an N vacancy near the interface of SiO2 on Si3N4 (model 2) (3-coordinated site (all Si) in amorphous SiO2, 0.4 Å away from interface 2) was studied in HSE06 (remark: one site in one model; a metastable level; the defect moves or rebonds away from this site; this method missed its lab check; includes rebonding), where its charge transition level above the a-Si3N4 VBM for 0 → -1, at the fixed geometry of the initial charge state equals 4.47 eV, its reorganization energy in the final charge state, q = 0 → -1 equals 2.52 eV, its charge transition level above the a-Si3N4 VBM for -1 → 0, at the fixed geometry of the initial charge state equals -0.03 eV, its reorganization energy in the final charge state, q = -1 → 0 equals 1.97 eV and its mass-weighted displacement ΔQ between charge states 0 and -1 equals 9.9 amu^½ Å.